Calculated properties

Crystal	Case	Functional	Remark	Result
low-density a-InGaZnO4 (ρ = 5.53 g/cm³)	O atom (bonded to 1 In, 1 Ga and 1 Zn; to 1 In, 1 Ga and 2 Zn without the defect; 2.23 Å from the defect) at an O vacancy with one H 3.2 Å away (charge -1; as H on metal; the missing O was bonded to 3 In and 1 Ga; the metals nearest to the vacant site are Zn at 1.4 Å, In at 1.8 Å, In at 2.3 Å, Ga at 3.0 Å and Ga at 3.5 Å)	DFT (r2SCAN)	such values missed their lab check; a learned potential made the glass; metals trap two of the electrons, and in HSE06 such forms are almost never as stable as charge +1; includes a lasting rearrangement of the glass	quadrupole coupling C_Q of ¹⁷O 5.67 MHz; field-gradient asymmetry η 0.67
non-crystalline In–Ga–Zn oxide with [In]:[Ga]:[Zn] = 2:3:1	O atom (bonded to 1 In and 2 Ga; 3.59 Å from the defect) at an O vacancy holding one H (charge +1; as H on metal; the missing O was bonded to 1 In and 2 Ga; nearest metals Ga at 1.8 Å, In at 2.2 Å, Ga at 2.5 Å, Ga at 3.4 Å and Ga at 3.8 Å)	DFT (r2SCAN)	such values missed their lab check; a learned potential made the glass	quadrupole coupling C_Q of ¹⁷O 4.80 MHz; field-gradient asymmetry η 0.64
non-crystalline In–Ga–Zn oxide with [In]:[Ga]:[Zn] = 2:1:2	O atom (bonded to 2 In and 2 Zn; 3.94 Å from the defect) at interstitial H (charge -1; as a hydroxyl; nearest metals Zn at 2.3 Å, Zn at 2.4 Å, In at 2.4 Å, Zn at 2.5 Å and Ga at 3.3 Å)	LAK on r²SCAN geometries	such values missed their lab check; a learned potential made the glass; it may ionize in a larger cell; metals trap two of the electrons, and in HSE06 such forms are almost never as stable as charge +1	quadrupole coupling C_Q of ¹⁷O 2.03 MHz
non-crystalline In–Ga–Zn oxide with [In]:[Ga]:[Zn] = 1:1:2	O atom (bonded to 2 Ga and 1 Zn; 3.43 Å from the defect) at an O vacancy (charge +2; the missing O was bonded to 2 Ga and 1 Zn; nearest metals Zn at 2.6 Å, Ga at 2.9 Å, Ga at 3.0 Å, Zn at 3.1 Å and Zn at 3.2 Å)	HSE06 on r²SCAN geometries	such values missed their lab check; a learned potential made the glass; includes a lasting rearrangement of the glass	quadrupole coupling C_Q of ¹⁷O 6.51 MHz
amorphous indium-zinc oxide (1:3 In:Zn)	O atom (bonded to 1 In and 3 Zn; 2.87 Å from the defect) at interstitial H (charge -1; as H on metal; nearest metals Zn at 1.6 Å, Zn at 1.9 Å, In at 2.2 Å, Zn at 3.0 Å and Zn at 3.1 Å)	LAK on r²SCAN geometries	such values missed their lab check; a learned potential made the glass; usually not the lowest form at this charge	quadrupole coupling C_Q of ¹⁷O 0.99 MHz
amorphous indium-gallium oxide (1:1 In:Ga)	O atom (bonded to 1 In and 2 Ga; 2.83 Å from the defect) at an O vacancy (charge 0; the missing O was bonded to 1 In and 2 Ga; nearest metals In at 1.3 Å, Ga at 1.6 Å, In at 3.5 Å, Ga at 3.5 Å and Ga at 3.5 Å)	DFT (r2SCAN)	such values missed their lab check; a learned potential made the glass; includes a lasting rearrangement of the glass	quadrupole coupling C_Q of ¹⁷O 5.61 MHz; field-gradient asymmetry η 0.35
amorphous gallium-zinc oxide (1:5 Ga:Zn)	O atom (bonded to 1 Ga and 3 Zn; 3.02 Å from the defect) at interstitial H (charge -1; as a hydroxyl; nearest metals Zn at 2.4 Å, Zn at 2.4 Å, Zn at 2.5 Å, Ga at 2.6 Å and Zn at 2.8 Å)	LAK on r²SCAN geometries	such values missed their lab check; a learned potential made the glass; metals trap two of the electrons, and in HSE06 such forms are almost never as stable as charge +1	quadrupole coupling C_Q of ¹⁷O 4.54 MHz
amorphous indium-gallium oxide (2:1 In:Ga)	O atom (neighbours Ga at 1.99 Å (which has 5 O), In at 2.15 Å (5 O), In at 2.22 Å (6 O), In at 2.23 Å (5 O); 2.49 Å from the defect) at an O vacancy holding one H (charge +1; as H on metal; the missing O was bonded to 4 In; nearest metals In at 2.0 Å, In at 2.2 Å, In at 2.3 Å, In at 2.6 Å and In at 3.6 Å)	LAK on r²SCAN geometries	such values missed their lab check; a learned potential made the glass	quadrupole coupling C_Q of ¹⁷O 2.36 MHz; field-gradient asymmetry η 0.59